{"compound": "Cu2Ni3Ge2", "space_group": "R-3m", "system": "neutral C interstitial, 28-atom cell", "method": "r²SCAN", "density of states within about 0.4 eV of the Fermi level [states/eV per atom]": 0.413}
{"compound": "Pt₂Se₃Te", "space_group": "P2/m, no. 10", "system": "atomically thin sheet, 1L nanosheet", "method": "optB88-vdW", "ionization potential [eV]": 5.28}
{"compound": "ScHfCu", "space_group": "I4mm", "system": "(110) surface, 8.9 Å film", "method": "HSE", "density of states within about 0.2 eV of the Fermi level [states/eV per atom]": 0.689}
{"compound": "Sr₃Sn₅", "space_group": "Cmcm, no. 63", "system": "Sn-site Ga (Ga_Sn) (11-fold site), 1 of 20 replaced", "method": "GGA-PBEsol", "substitution energy [eV]": 0.26}
{"compound": "Y₁₀In₃Te₃", "space_group": "P6̄2m, no. 189", "system": "Te-site Br (Br_Te), 1 of 6 replaced", "method": "DFT-LDA", "density of states within about 0.4 eV of the Fermi level [states/eV per atom]": 0.842}
{"compound": "Au₄AgCu₂Sn₅", "space_group": "P3m1, no. 156", "system": "Au-site Pt (Pt_Au) (site 2 of 4), 1 of 12 replaced", "method": "r²SCAN", "density of states within about 0.4 eV of the Fermi level [states/eV per atom]": 0.363}
{"compound": "Mg₅PdAg₄", "system": "(101) thin film, thickness ≈ 13 Å, indexed as {510} in the underlying cubic cell, Au substituted for the outermost Ag", "method": "GGA-PBEsol", "mean distance to the nearest neighbour [Å]": 2.754, "height between the outermost atoms [Å]": 11.75, "distance from a replaced site to the nearest atom of the rest of the film [Å]": 2.656}
{"compound": "CdAs2", "space_group": "I4122", "system": "Zn substituting for Cd, 1 in 8", "method": "r²SCAN", "lattice constant a [Å]": 8.007, "lattice constant c [Å]": 4.675, "mean distance from the doped site to its 4 nearest neighbours [Å]": 2.578, "change in volume per atom [%]": -2.111}
{"compound": "Ge₂As₂Te₅", "space_group": "P3̄m1, no. 164", "system": "Ge-site Mo (Mo_Ge), 1 of 8 replaced", "method": "r²SCAN+rVV10", "remark": "doubtful: the moment doesn't fit the electron count, so bands are partly filled on this k-mesh", "net spin moment of the cell [μB]": 3.533, "largest spin moment on one atom [μB]": 2.312}
{"compound": "trirutile WV₂O₆", "system": "(001)-oriented surface, 12.9 Å thin film", "method": "BEEF-vdW", "work function [eV]": 4.09}
{"compound": "Ta2Fe3Sn", "space_group": "P63/mmc", "system": "neutral Sn vacancy, 36-atom cell", "method": "r²SCAN", "density of states within about 0.4 eV of the Fermi level [states/eV per atom]": 0.798, "spin polarisation near the Fermi level [%]": 30.07, "net spin moment of the cell [μB]": 37.19, "largest spin moment on one atom [μB]": 2.442}
{"compound": "Au", "space_group": "R-3m", "system": "neutral Au vacancy, 27-atom cell", "method": "r²SCAN+D3(BJ)", "mean outward shift of the defect site's first shell of neighbours [Å]": -0.056, "largest shift of a host atom [Å]": 0.061}
{"compound": "Ta₂Mo₂S₅Se₃", "space_group": "P3m1, no. 156", "system": "neutral S-on-Se antisite (S_Se) (site 2 of 3), 48 atoms per supercell, pure elements as reference", "method": "rVV10", "defect formation energy [eV]": -0.51}
{"compound": "Zr₂TiNi", "space_group": "P4mm, no. 99", "system": "(110)-oriented surface, 4.4 Å thin film", "method": "r²SCAN", "surface energy [J/m²]": 1.60}
{"compound": "Na₂AgCl₃", "space_group": "Immm, no. 71", "method": "GGA-PBEsol", "mean electron mass [electron masses]": 0.37}
{"compound": "Ti₅Ru₄Al", "space_group": "P4/mmm, no. 123", "system": "neutral Ti-on-Al antisite (Ti_Al), 40 atoms per supercell, pure elements as reference", "method": "GGA-PBEsol", "remark": "doubtful", "defect formation energy [eV]": 0.08}
{"compound": "Ba₃Ru₂NiO₉", "space_group": "P3̄m1, no. 164", "method": "GGA-PBEsol", "remark": "not the ground state; doubtful: the moment doesn't fit the electron count, so bands are partly filled on this k-mesh", "density of states within about 0.4 eV of the Fermi level [states/eV per atom]": 0.479, "spin polarisation near the Fermi level [%]": 2.73, "largest spin moment on one atom [μB]": 1.599}
{"compound": "Co3IrAl4", "space_group": "Pmmm", "method": "r²SCAN", "bulk modulus [GPa]": 210}
{"compound": "RbK₄F₅", "space_group": "C2/m, no. 12", "system": "(100)-oriented surface, 11.0 Å thin film", "method": "DFT-LDA", "remark": "doubtful: it includes the strain energy of another functional's geometry", "surface energy [J/m²]": 0.64}
{"compound": "Cd₄Zn₄SSe₇", "space_group": "Pm, no. 6", "system": "Cd-site Tl (Tl_Cd) (site 4 of 4), 1 of 8 replaced", "method": "r²SCAN+D4", "remark": "doubtful", "net spin moment of the cell [μB]": 0.333, "largest spin moment on one atom [μB]": 0.067}
{"compound": "Ba₃Zr₂TaO₉", "space_group": "P3̄m1, no. 164", "system": "Zr-site Y (Y_Zr), 1 of 4 replaced", "method": "r²SCAN", "lattice constant a [Å]": 5.932, "lattice constant c [Å]": 7.273, "mean distance from the doped site to its 6 nearest neighbours [Å]": 2.223, "change in volume per atom [%]": 2.030}
{"compound": "BaSr₄Zn", "space_group": "P4/mmm, no. 123", "method": "DFT-LDA", "energy of formation [eV per atom]": 0.01}
{"compound": "VIr₂", "space_group": "I4₁/amd, no. 141", "system": "(001)-oriented surface, 5.8 Å thin film", "method": "r²SCAN", "surface energy [J/m²]": 3.53}
{"compound": "W4Mo5", "space_group": "I4/mmm", "system": "(110) surface, 20.0 Å film", "method": "HSE", "work function [eV]": 4.66}
{"compound": "GaAl₄N₅", "space_group": "I4̄, no. 82", "system": "(100)-oriented surface, 3.5 Å thin film", "method": "r²SCAN", "surface energy [J/m²]": 3.71}
{"compound": "NaLa₂C₃O₉F", "space_group": "P6̄m2, no. 187", "system": "O-site S (S_O) (3-fold site), 1 of 27 replaced", "method": "HSE", "lattice constant a [Å]": 5.113, "lattice constant c [Å]": 8.803, "mean distance from the doped site to its nearest neighbour [Å]": 1.743, "change in volume per atom [%]": 1.730}
{"compound": "K₂CdSnS₄", "space_group": "I4̄2m, no. 121", "system": "(100)-oriented surface, 15.4 Å thin film", "method": "SCAN", "electron affinity [eV]": 3.57}
{"compound": "ScPdGa4", "space_group": "P21/m", "system": "neutral Pd vacancy, 24-atom cell", "method": "HSE", "density of states within about 0.4 eV of the Fermi level [states/eV per atom]": 0.264}
{"compound": "FeCo₃Si₄", "space_group": "R3, no. 146", "system": "neutral vacant Fe site (Va_Fe), 32 atoms per supercell, pure elements as reference", "method": "r²SCAN", "defect formation energy [eV]": 0.64}
{"compound": "InGa₄Sb₅", "space_group": "Imm2, no. 44", "system": "(010)-oriented surface, 10.9 Å thin film", "method": "HSE", "theoretical smallest direct gap [eV]": 1.228}
{"compound": "RbKAlF5", "space_group": "Pmmm", "system": "neutral Al vacancy, 32-atom cell", "method": "HSE", "theoretical widest gap near the Fermi level [eV]": 6.665, "theoretical gap between filled and empty levels [eV]": 0.550, "net spin moment of the cell [μB]": 3, "largest spin moment on one atom [μB]": 0.625}
{"compound": "Mn₂Hg₅", "space_group": "P4/mbm, no. 127", "system": "(100)-oriented surface, 4.9 Å thin film", "method": "r²SCAN", "net moment [μB per atom]": 1.29}